Simulation summary

TiSiS (P4/nmm); r²SCAN; magnetic moment per atom 0.0 Bohr magnetons per atom
Mg2IrH7 (R-3m); r²SCAN; magnetic moment per atom 0.0 Bohr magnetons per atom
CaLaPd6 (P4/mmm); BEEF-vdW; magnetic moment per atom 0.0 Bohr magnetons per atom
A15 Nb3Ga (Pm-3n); r²SCAN; magnetic moment per atom 0.0 Bohr magnetons per atom